| formula | symmetry | system | functional | remark | result | lab value |
|---|---|---|---|---|---|---|
| Ru9Pt | P-6m2, #187 | at 4.5 GPa | DFT (r2SCAN) | - | V/N 14 A^3/atom | - |
| NiPO3 | R3m, #160 | - | AM05 | - | calculated energy band gap 0.0 eV | - |
| SnZn3O4 | C2/m | - | SevenNet-l3i5 (machine-learned potential) | - | arithmetic mean of the Voigt and Reuss shear moduli 33.25 GPa; E_VRH 87.77 GPa; Poisson's ratio (Voigt–Reuss–Hill average) 0.320; speed of sound (longitudinal, polycrystalline) 4.444 km/s; S-wave velocity of the polycrystalline material 2.288 km/s; Debye temperature ΘD from the average sound velocity 329.8 K | - |
| MgSc2GeO6 | P21/c, #14 | at 10 GPa | DFT-PBEsol | - | static dielectric constant ε0 19 | - |
| L10 AgAu | P4/mmm | - | DFT (r2SCAN) | - | cell parameter a 2.885 Å; unit-cell parameter c 4.179 Å; density 14.55 g cm⁻³; mean distance to the closest neighbouring atom 2.885 Å; shortest Ag–X distance (X in the first shell) 2.885 Å; longest Ag bond length in the first coordination shell 2.921 Å | - |
| Nb2CAs MAX phase | P63/mmc, #194 | - | DFT (r2SCAN) | - | formation energy -0.8 eV/atom | - |
| Ba2LaTaO6 | P4/mmm, #123 | - | MACE-MPA-0 (machine-learned potential) | - | formation energy -3.0 eV/atom | - |
| ordered Sc0.625Al0.375N | R-3m, #166 | -1.5% uniaxial strain along [1-100] | DFT (r2SCAN) | - | cell parameter a 3.048 Å; unit-cell parameter c 60.09 Å; density 4.265 g cm⁻³; mean distance to the closest neighbouring atom 2.123 Å; shortest Sc–X distance (X in the first shell) 2.198 Å; longest Sc bond length in the first coordination shell 2.219 Å | - |
| B1 CdO | - | - | DFT (LDA) | - | speed of sound (longitudinal, polycrystalline) 5.389 km/s; S-wave velocity of the polycrystalline material 2.658 km/s; Debye temperature ΘD from the average sound velocity 382.1 K | Debye temperature = 255 K (NaCl type, 298 K, diffraction, X-ray Debye-Waller factors) |
| Cd4S2SeTe | P3m1, #156 | P3m1 order with 40% unlike pairs | hybrid DFT (HSE06) | - | calculated energy band gap 0.8 eV | - |
| Na2HfMoO6 | R3, #146 | +1.5% uniaxial strain along [1-100] | DFT-PBEsol | - | unit-cell parameter c 13.51 Å; density 5.791 g cm⁻³; mean distance to the closest neighbouring atom 2.028 Å; shortest Na–X distance (X in the first shell) 2.411 Å; longest Na bond length in the first coordination shell 2.498 Å; mean transverse normal strain -0.603 % | - |
| MnCo3 | P63/mmc, #194 | - | DFT (LDA) | doubtful: it includes the strain energy of another functional's geometry | energy difference ΔE with respect to the Pmmm phase -41.43 meV/atom | - |